Simulation summary

Crystal, Space group, System, Theory, Remark, Result
"methylated amorphous SiO2 (a model of SiOCH), with 2.8 Si-CH3 and 1.4 OH per nm², carrying the product of O-H* + RuCpEt(CO)2 → O-RuEt(CO)2* + CpH", -, "reaction RuEt(CO)2* + H2 → RuH(CO)2* + C2H6, 1.45 nm² cell, gas at 10 Pa", transition-state theory on ωB97M-V//r²SCAN+rVV10, not checked against measurements; one patch of a glass that a learned potential made; the adsorbed molecule has a nearly broken bond; the slab may have a lower form, Arrhenius activation energy referenced to the adsorbed state at 250 °C 0.10 eV; decadic logarithm of the rate coefficient in s⁻¹ for reaction out of the adsorbed state at 250 °C 11.4
monoclinic hafnium oxide, -, "Si in an interstitial position, in the lowest form on its migration path", hybrid DFT (HSE06), not checked against measurements, "relaxation volume (charge state +4, electron reservoir at the VBM) 9.7 Å^3; V_rel (q = +4, EF = CBM) 10.0 Å^3"
Ru (ruthenium), No. 194, Be replacing Ru at the coherent twin interface with (10-12) twin plane, DFT (r2SCAN), -, "net Bader charge on Be at the tighter of the fault-plane sites 1.50 e; distance from Be to its nearest atom, on the tighter site in the fault plane 2.484 Å; net atomic charge of Be from Bader analysis, far from the fault 1.41 e; shortest interatomic distance to Be at a site far from the fault 2.623 Å; relaxation volume far from the fault -2.9 Å^3"
the reaction MoOCl4* + Al* → MoOCl3* + AlCl* on Mo(110), -, -, harmonic transition-state theory on RPBE//rev-vdW-DF2, "the barrier may be too low, as DFT didn't follow the whole path; no saddle was found on the path", "200 °C forward rate constant per site at unit coverages, log10(k/s⁻¹) 11.3; 300 °C forward rate constant per site at unit coverages, log10(k/s⁻¹) 11.7; 400 °C forward rate constant per site at unit coverages, log10(k/s⁻¹) 12.0; log10 of the backward rate constant in site⁻¹ s⁻¹ at 300 °C and unit coverages 2.8"
low-density amorphous InGaZnO4 (5.53 g/cm³), -, "Zn atom (neighbours O at 1.96, 1.96, 1.96, 2.06 and 2.50 Å; nearest metal Ga at 2.95 Å), defect-free, quenched sample 8", DFT (r2SCAN), not checked against measurements; a learned potential made the glass, initial-state zinc 1s core-electron binding energy minus its mean value in the film without defects -0.38 eV
surface reaction Al(CH3CH(CH2)CH3)2(Me-amd)(ads) → Al(CH3CH(CH2)CH3)2(ads) + Me-amd(ads) on CoAl(110) with Al/Co termination, -, "Me-amd: N,N'-dimethylacetamidinate", r²SCAN+rVV10//rev-vdW-DF2, the same calculation in rev-vdW-DF2 missed its lab check; the program warned about an electronic state; the slab's lower magnetic state isn't used, "ETS − EIS, with the adsorbed reactant as initial state 0.12 eV"
NbCl2 + F⁺ + 2e⁻ channel in the electron ionization of gas-phase NbFCl2, -, -, B2GP-PLYP-D3(BJ)//ωB97X-D3(BJ), not checked against measurements, thermodynamic threshold energy at 0 K 23.18 eV
Cu, Fm-3m, Cr on Cu's site at the coherent twin boundary on (111), DFT (r2SCAN), this method missed its lab check, Δγ per 1% of sites (dilute random solution estimate) -0.2 mJ/m²
m-zirconia, -, "H in an interstitial position, net spin 0 μB at charge +1 and 1 μB at charge 0", DD-r²SCAN, one charge is never the lowest (negative U); from an extrapolated curve; such values missed their lab check, "Franck–Condon relaxation energy in charge state 0 after a vertical transition from charge state +1 0.74 eV; S (q = 0, from the q = +1 geometry) 15"
amorphous In-Ga-Zn oxide (In:Ga:Zn = 1:1:4), -, "O atom (bonded to 1 Ga and 3 Zn at 1.86 to 2.14 Å), defect-free, quenched sample 3", r²SCAN with semicore states, such values missed their lab check; a learned potential made the glass, ¹⁷O C_Q -2.45 MHz
amorphous SiO2 on β-Ga2O3(010), -, Ga atom (bonded to 5 O at 1.89 to 2.04 Å; 2.2 Å into the β-Ga2O3 from the interface) in a stack, PBEsol ΔSCF on HSE06 geometries, atoms' shifts narrowly missed their lab check; one small model of the interface, Ga 2p binding energy shift with respect to the average peak position within the β-Ga2O3 0.42 eV; initial-state part of the Ga 2p shift (relative to the mean line inside the β-Ga2O3) 0.26 eV; final-state (screening) part of the Ga 2p shift (relative to the mean line inside the β-Ga2O3) 0.16 eV
neutral Zr atom interacting with a neutral Ba atom in vacuum, -, "lowest electronic state found, relative to the separate atoms", scalar-relativistic Hartree-Fock, not checked against measurements, potential energy of interaction with the atoms 0.35 Å apart 8527.2 eV; potential energy of interaction with the atoms 0.4 Å apart 5864.7 eV; potential energy of interaction with the atoms 0.45 Å apart 4220.4 eV; potential energy of interaction with the atoms 0.5 Å apart 3140.0 eV; potential energy of interaction with the atoms 0.6 Å apart 1810.9 eV; potential energy of interaction with the atoms 0.7 Å apart 1061.3 eV
TaMoN, P4/nmm, -, hybrid DFT (HSE06), not checked against measurements; the lattice has imaginary phonons at 295 K in one or more functionals, "Sharvin conductance per unit area through the (001) plane 0.194 ×10¹⁵ S/m²; Sharvin conductance per unit area through the (100) plane 0.723 ×10¹⁵ S/m²; Sharvin conductance per unit area through the (110) plane 0.632 ×10¹⁵ S/m²; Sharvin conductance per unit area through the (101) plane 0.674 ×10¹⁵ S/m²; Sharvin conductance per unit area through the (111) plane 0.614 ×10¹⁵ S/m²; ballistic conductance per area, mean over all planes 0.552 ×10¹⁵ S/m²"
the aqueous equilibrium [Ni(OH)(H2O)5]²⁺ ⇌ [Ni(OH)2(H2O)4]⁺ + H⁺, -, -, PBE0-D3(BJ)/SMD//B3LYP-D4 with no outer waters and a literature proton hydration energy, "the same calculation in ωB97M-V/SMD missed its lab check; the method's mean absolute error on like measurements is 4.1 log units; a ligand is largely a radical, so the oxidation state is only formal", pKa value at 25 °C 3.4
chlorine incorporated in place of oxygen in an amorphous Ga-Zn-O network (Ga-to-Zn ratio of 1 to 5), -, "at an O site originally bonded to Zn at 1.90 Å, Zn at 1.95 Å, Zn at 1.99 Å, Zn at 2.06 Å, Fermi level at the conduction band minimum, against ½Cl2 and ½O2", HISS, a learned potential made the glass; not checked against measurements; one site in one model; includes a lasting rearrangement of the glass, "E_form, charge state -1 2.74 eV"
pristine (0001) facet of Co, -, "ordered monolayer of the alkyne C6H10 (R-C≡CH → RCC* + ½ H2, R = butyl)", optB88-vdW on rev-vdW-DF2 geometries, this kind of calculation missed its lab check, "most stable coverage by energy per molecule (among 3.81, 4.76 and 5.44) 4.76 molecules/nm²"